DFT results

Task: estimate the r²SCAN result for a Si-for-P substitution in Zn₂PBr (space group I4̄2d, No. 122) (1 of 10 replaced).
Answer: calculated widest gap near the Fermi level 1.785 eV and calculated gap between filled and empty levels 0.000 eV

Task: estimate the HSE06+D3(BJ) result for molybdenite (molybdenum(IV) sulfide) (space group P6₃/mmc, No. 194).
Answer: calculated widest gap near the Fermi level 1.226 eV and calculated gap between filled and empty levels 1.226 eV

Task: estimate the HISS result for a S-for-O substitution in Ag₂AsOF₅ (space group Imm2, No. 44) (1 of 4 replaced).
Answer: calculated widest gap near the Fermi level 3.518 eV and calculated gap between filled and empty levels 3.518 eV

Q: What does vdW-DF-C09 give for neutral antisite Cs on the Rb sublattice (site 1 of 3) in ordered Cs₀.₅Rb₁.₅CdSn (space group Pm, No. 6) (supercell of 32 atoms)?
A: The calculated widest gap near the Fermi level is 0.229 eV and the calculated gap between filled and empty levels is 0.229 eV.

Q: What does GGA-PBEsol give for a Te-for-S substitution (site 2 of 2) in ordered Cd₀.₅Zn₀.₅S₀.₇₅Se₀.₂₅ (space group Fmm2, No. 42) (1 of 12 replaced)?
A: The calculated widest gap near the Fermi level is 0.874 eV and the calculated gap between filled and empty levels is 0.874 eV.

Q: What does HSE give for a Se-for-As substitution in SnZnPAs (space group I2₁2₁2₁, No. 24) (1 of 8 replaced)?
A: The calculated widest gap near the Fermi level is 0.941 eV and the calculated gap between filled and empty levels is 0.000 eV.

Q: What does PBE0 give for a vanadium-for-Nb substitution in GaCo₂Nb₂Sb (space group I4̄2d, No. 122) (1 of 8 replaced)?
A: The calculated widest gap near the Fermi level is 1.867 eV and the calculated gap between filled and empty levels is 1.867 eV.

Q: What does GGA-PBEsol give for ordered Mg₀.₂₅Cd₀.₂₅Zn₀.₅Te (space group P3m1, No. 156)?
A: The calculated widest gap near the Fermi level is 1.094 eV and the calculated gap between filled and empty levels is 1.094 eV.

Task: estimate the DD-r²SCANH result for a Cl-for-F substitution in potassium tetrafluoropalladate(II) (space group P4/mmm, No. 123) (1 of 16 replaced).
Answer: calculated widest gap near the Fermi level 7.233 eV and calculated gap between filled and empty levels 7.233 eV

Task: estimate the HISS result for SnHf₂SSe₅ (space group P3m1, No. 156).
Answer: calculated widest gap near the Fermi level 1.414 eV and calculated gap between filled and empty levels 1.414 eV

Task: estimate the PBE0 result for a neutral Se vacancy (site 1 of 3) in SnGe4Se3Te2 (space group Cm) (30-atom cell) (remark: doubtful).
Answer: calculated widest gap near the Fermi level 0.596 eV and calculated gap between filled and empty levels 0.596 eV

Q: What does HSE03 give for a freestanding sheet of zinc indium selenide (remark: doubtful)?
A: The calculated widest gap near the Fermi level is 0.612 eV.

Task: estimate the r²SCAN result for Cl substituting for S (site 2 of 3) in Hg2Zn2S3Se (space group Pm) (1 in 12).
Answer: calculated widest gap near the Fermi level 0.643 eV and calculated gap between filled and empty levels 0.000 eV

Task: estimate the HSE result for a neutral missing Zn atom (site 4 of 5) in Zn₅HgSe₃Te₃ (space group Cm, No. 8) (supercell of 36 atoms).
Answer: calculated widest gap near the Fermi level 1.282 eV and calculated gap between filled and empty levels 0.000 eV

Q: What does DD-RSH-CAM give for a Lu-for-Hf substitution in cotunnite hafnium dioxide (1 of 8 replaced) (remark: doubtful: the run may have ended in a false, metastable or unconverged electronic or spin state)?
A: The calculated widest gap near the Fermi level is 4.710 eV, the calculated gap between filled and empty levels is 0.000 eV and the largest spin moment on one atom is 0.507 μB.
Experimentally, HfO2 (phase not stated) has a band gap of 6.0 eV (gate dielectric).

Task: estimate the HSE result for a neutral Lu interstitial in Ca3Lu4O9 (space group R3) (32-atom cell) (remark: doubtful: the moment doesn't fit the electron count, so bands are partly filled on this k-mesh).
Answer: calculated widest gap near the Fermi level 3.859 eV, calculated gap between filled and empty levels 0.000 eV, net spin moment of the cell 1.5 μB and largest spin moment on one atom 0.150 μB

Q: What does DD-RSH-CAM give for Ba substituting for Ca in CaNi2P2O8 (space group R-3) (1 in 4)?
A: The calculated widest gap near the Fermi level is 8.143 eV, the calculated gap between filled and empty levels is 8.143 eV, the net spin moment of the cell is 0.000 μB and the largest spin moment on one atom is 1.857 μB.

Task: estimate the HSE result for a Cd-for-Sc substitution in Sc₄C₃ (space group I4̄3d, No. 220) (1 of 16 replaced).
Answer: calculated widest gap near the Fermi level 1.026 eV and calculated gap between filled and empty levels 0.000 eV

Q: What does DD-PBE0 give for magnesium aluminium oxide (space group Cmcm, No. 63)?
A: The calculated widest gap near the Fermi level is 8.699 eV and the calculated gap between filled and empty levels is 8.699 eV.

Q: What does r²SCAN+D4 give for B substituting for C (site 2 of 4) in NaC4N3 (space group P-1) (3.12% B) (remark: doubtful: the cell isn't fully relaxed)?
A: The calculated widest gap near the Fermi level is 3.431 eV and the calculated gap between filled and empty levels is 0.542 eV.

Task: estimate the HSE result for ordered In₀.₇₅Al₀.₂₅P₀.₅Sb₀.₅ (space group Cmm2, No. 35).
Answer: calculated widest gap near the Fermi level 0.715 eV and calculated gap between filled and empty levels 0.715 eV

Q: What does HSE give for ordered PbS₀.₅Te₀.₅ (space group Pmc2₁, No. 26)?
A: The calculated widest gap near the Fermi level is 0.371 eV and the calculated gap between filled and empty levels is 0.371 eV.

Task: estimate the HSE result for a Cl-for-Te substitution (site 2 of 4) in Cd₃STe₂ (space group P1, No. 1) (1 of 8 replaced).
Answer: calculated widest gap near the Fermi level 1.118 eV and calculated gap between filled and empty levels 0.000 eV

Task: estimate the DSH result for a Fe-for-Ga substitution (site 3 of 3) in Al₄Ga₃N₇ (space group Cm, No. 8) (1 of 6 replaced).
Answer: calculated widest gap near the Fermi level 4.448 eV, calculated gap between filled and empty levels 4.448 eV, net spin moment of the cell 5 μB and largest spin moment on one atom 4.284 μB

Task: estimate the HSE result for a neutral Cd vacancy (site 1 of 2) in YCd2BiO6 (space group R3) (40-atom cell).
Answer: calculated widest gap near the Fermi level 1.962 eV, calculated gap between filled and empty levels 0.118 eV, net spin moment of the cell 2 μB and largest spin moment on one atom 0.318 μB

Task: estimate the r²SCAN+D3(BJ) result for Ca2GeS4 (space group P21).
Answer: calculated widest gap near the Fermi level 2.855 eV and calculated gap between filled and empty levels 2.855 eV

Q: What does HSE give for neutral antisite Zn on the Cd sublattice in Zn₂CdSSe₂ (space group I4̄m2, No. 119) (supercell of 30 atoms)?
A: The calculated widest gap near the Fermi level is 2.173 eV and the calculated gap between filled and empty levels is 2.173 eV.

Q: What does HSE give for a Sb-for-Bi substitution in Bi₂UO₆ (space group P3̄m1, No. 164) (1 of 8 replaced)?
A: The calculated widest gap near the Fermi level is 2.545 eV and the calculated gap between filled and empty levels is 2.545 eV.

Task: estimate the HSE result for an O-for-F substitution in strontium hydride fluoride (space group P4/nmm, No. 129) (1 of 8 replaced).
Answer: calculated widest gap near the Fermi level 3.106 eV, calculated gap between filled and empty levels 0.649 eV, net spin moment of the cell 1 μB and largest spin moment on one atom 0.244 μB

Task: estimate the r²SCAN result for neutral antisite N on the P sublattice in Ga₃NP₂ (space group I4̄m2, No. 119) (supercell of 30 atoms).
Answer: calculated widest gap near the Fermi level 0.609 eV and calculated gap between filled and empty levels 0.609 eV

Task: estimate the HSE result for Al₂BiLaO₆ (space group R32, No. 155).
Answer: calculated widest gap near the Fermi level 3.886 eV and calculated gap between filled and empty levels 3.886 eV

Task: estimate the LDA result for chalcopyrite cadmium silicon diarsenide.
Answer: calculated widest gap near the Fermi level 0.644 eV and calculated gap between filled and empty levels 0.644 eV
As measured, it has a band gap of 1.55 eV (chalcopyrite, at Γ).